First-principles data

Formula & Symmetry & Case & Method & Remark & Result \\
\hline
YHSe2 & No. 11 & 2D sheet, 1L & N12-SX & - & calculated energy band gap 2.8 eV \\
Ti3Mo3Al2 & No. 155 & substitutional Pb impurity at the Mo site (PbMo), 1 of 12 replaced & r²SCAN & - & DOS near E_F (about ±0.4 eV) 0.917 states/eV per atom \\
HgAlGa3Sb4Te & No. 6 & - & HSE & - & calculated energy band gap 0.7 eV \\
CaPd6In6 & Immm & - & DFT-LDA & doubtful: it includes the strain energy of another functional's geometry & formation energy per atom -0.6 eV atom⁻¹ \\